Calculated properties

## hydroxylated α-cristobalite SiO2(101) with 4.9 single silanols per nm², reaction O-MoCl4* + Si2H6 → O-MoHCl3* + SiH2(SiH3)Cl (ligand swap with a co-reactant; following O-H* + MoCl5 → O-MoCl4* + HCl; the grafted Mo is bonded to one O of the surface), A = 1.63 nm² per surface cell
HSE06-D3(BJ)//r2SCAN+rVV10 with a CCSD(T) cluster correction results
remark: not checked against measurements
activation barrier relative to the adsorbed state: 0.70 eV
apparent barrier referenced to separated reactants: 0.32 eV
ΔE‡_rev (adsorbed products): 1.05 eV
overall energy barrier including desorption (largest rise from any state to a later one): 0.70 eV

## Si(111) with a monolayer of hydrogen (one H bound to each top Si), reaction Si-H* + Si2Cl6 → Si-Si(SiCl3)Cl2* + HCl (ligand exchange on a hydrogen-ended surface; SiCl3 = trichlorosilyl), in-plane supercell area of 1.15 nm²
RPBE//r2SCAN+rVV10 results
remark: not checked against measurements
energy barrier relative to the adsorbed reactants: 3.05 eV
E(TS) − E(separated reactants): 3.22 eV
ΔE‡_rev (adsorbed products → TS): 1.91 eV
overall energy barrier including desorption (largest rise from any state to a subsequent one): 3.22 eV